## gaseous FeCp(SiH3)(CO)2
PBE0-D3(BJ) results
molecular dipole moment: 3.83 D
energy of the highest occupied molecular orbital: -7.03 eV
computed HOMO-LUMO energy gap: 6.20 eV
ZPVE: 339.3 kJ mol⁻¹
molar entropy under standard conditions of pressure, 298 K: 436 J/(mol K)
calculated harmonic wavenumber of the strongest IR absorption band: 2077 cm^-1

## gaseous GeHFCl2, name: dichlorofluorogermane
ωB97M-V without VV10//ωB97X-D3(BJ) results
electric dipole moment: 1.90 D

## gaseous InMe2(SH)
PBE0-D3(BJ) results
molecular dipole moment: 2.54 D
energy of the highest occupied molecular orbital: -7.05 eV
computed HOMO-LUMO energy gap: 6.05 eV
ZPVE: 209.8 kJ mol⁻¹
molar entropy under standard conditions of pressure, 298 K: 390 J/(mol K)
calculated harmonic wavenumber of the strongest IR absorption band: 745 cm^-1

## gaseous ZrC20H40O5, the monomer of Zr2(thd)2(OiPr)6, from the crystal with space group P-1, 1 formula unit per primitive cell, an ordered model of a disordered crystal
rev-vdW-DF2 results
electric dipole moment: 3.84 D

## gaseous W(N(SiH3)2)Cl4
ωB97X-D3(BJ) results
electric dipole moment: 4.29 D

## gaseous SnH(NH2)2, name: diamidohydridotin
ωB97M-V without VV10//ωB97X-D3(BJ) results
electric dipole moment: 1.95 D

## gaseous InH(OtBu), name: (tert-butoxo)hydridoindium
ωB97M-V without VV10//ωB97X-D3(BJ) results
electric dipole moment: 1.62 D

## gaseous RuH2(chd)(CO)2, chd: 1,3-cyclohexadiene
ωB97X-D3(BJ) results
remark: a species has a lower, rearranged form
electric dipole moment: 2.37 D

## gaseous Ga(tBu)3, from the crystal with space group P21/c, 8 formula units per primitive cell, hypothetical packing copied from the Al analogue, an ordered model of a disordered crystal
rev-vdW-DF2 results
electric dipole moment: 0.08 D
⟨Ga–C⟩: 2.037 Å

## gaseous Ru(OOH)Cp(CO)2
ωB97X-D3(BJ) results
electric dipole moment: 3.50 D

## gaseous EtC≡CEt, name: 3-hexyne
ωB97M-V without VV10//ωB97X-D3(BJ) results
electric dipole moment: 0.13 D
mean static electronic polarisability: 11.4 Å3

## isolated Ag⁰–Te⁰ atom pair, lowest electronic state found, positive if the Te end is positive
scalar-relativistic r2SCAN results
dipole moment at R = 2.4 Å: -3.34 D

## an isolated pair of neutral Cr and Lu atoms, lowest electronic state found, positive if the Lu end is positive
scalar-relativistic r2SCAN results
dipole moment at R = 1.3 Å: -0.18 D
dipole moment at R = 1.4 Å: 0.20 D
dipole moment at R = 1.5 Å: 0.78 D
dipole moment at R = 1.6 Å: 0.72 D
dipole moment at R = 1.8 Å: 0.83 D
dipole moment at R = 2 Å: 0.88 D

## an isolated pair of neutral Ar and Y atoms, lowest electronic state found, positive if the Y end is positive
scalar-relativistic r2SCAN results
dipole moment at R = 2 Å: -2.07 D
dipole moment at R = 2.2 Å: -2.68 D
dipole moment at R = 2.4 Å: -2.61 D
dipole moment at R = 2.6 Å: -2.44 D
dipole moment at R = 2.8 Å: -2.18 D
dipole moment at R = 3 Å: -1.85 D

## isolated Br⁰–Xe⁰ atom pair, lowest electronic state found, positive if the Xe end is positive
scalar-relativistic r2SCAN results
dipole moment at R = 0.7 Å: -1.02 D
dipole moment at R = 0.8 Å: -0.51 D
dipole moment at R = 0.9 Å: -0.12 D
dipole moment at R = 1 Å: -0.06 D
dipole moment at R = 1.1 Å: -0.17 D
dipole moment at R = 1.2 Å: -0.24 D

## isolated Mn⁰–Kr⁰ atom pair, lowest electronic state found, positive if the Kr end is positive
scalar-relativistic r2SCAN results
dipole moment at R = 1.2 Å: -0.78 D
dipole moment at R = 1.3 Å: -0.83 D
dipole moment at R = 1.4 Å: -0.69 D
dipole moment at R = 1.5 Å: -0.46 D
dipole moment at R = 1.6 Å: 3.74 D
dipole moment at R = 1.8 Å: 3.79 D

## gaseous GaH2
PBE0-D3(BJ) results
molecular dipole moment: 0.19 D
energy of the highest occupied molecular orbital: -5.59 eV
computed HOMO-LUMO energy gap: 3.20 eV
ZPVE: 26.4 kJ mol⁻¹
molar entropy under standard conditions of pressure, 298 K: 225 J/(mol K)
calculated harmonic wavenumber of the strongest IR absorption band: 1872 cm^-1

## gaseous Cu(hfac)2(NCMe), NCMe: acetonitrile, hfac: hexafluoroacetylacetonato
PBE0-D3(BJ) results
molecular dipole moment: 4.73 D
energy of the highest occupied molecular orbital: -7.76 eV
computed HOMO-LUMO energy gap: 4.74 eV
ZPVE: 477.3 kJ mol⁻¹
molar entropy under standard conditions of pressure, 298 K: 825 J/(mol K)
calculated harmonic wavenumber of the strongest IR absorption band: 1241 cm^-1

## gaseous AlMe2(NMe2)
PBE0-D3(BJ) results
molecular dipole moment: 0.16 D
energy of the highest occupied molecular orbital: -6.14 eV
computed HOMO-LUMO energy gap: 5.76 eV
ZPVE: 402.3 kJ mol⁻¹
molar entropy under standard conditions of pressure, 298 K: 404 J/(mol K)
calculated harmonic wavenumber of the strongest IR absorption band: 2974 cm^-1

## gaseous MoHF4
PBE0-D3(BJ) results
molecular dipole moment: 0.35 D
energy of the highest occupied molecular orbital: -7.91 eV
computed HOMO-LUMO energy gap: 3.72 eV
ZPVE: 42.7 kJ mol⁻¹
molar entropy under standard conditions of pressure, 298 K: 340 J/(mol K)
calculated harmonic wavenumber of the strongest IR absorption band: 690 cm^-1

## gaseous PdS, name: palladium monosulfide
ωB97M-V without VV10//ωB97X-D3(BJ) results
electric dipole moment: 3.00 D

## gaseous GaH2(NEt2), name: (diethylamido)dihydridogallium
ωB97M-V without VV10//ωB97X-D3(BJ) results
electric dipole moment: 0.80 D

## gaseous TiHCl3
ωB97X-D3(BJ) results
electric dipole moment: 0.00 D

## gaseous CS2, name: carbon disulfide
ωB97M-V without VV10//ωB97X-D3(BJ) results
electric dipole moment: 0.00 D